Crystal; Symmetry; Method; DOS within ~0.2 eV of E_F [states/eV per atom]; Orientationally averaged unscreened plasma frequency [eV]; in-plane Drude plasma frequency [eV]; Unscreened plasma frequency along c [eV]; ρ × λ (directional average) [10⁻¹⁶ Ω m²]; ρλ figure of merit for basal-plane transport [10⁻¹⁶ Ω m²]
TaTi2C2N; P-3m1; GGA-PBEsol; 0.351; 6.307; 6.419; 6.076; 8.457; 8.254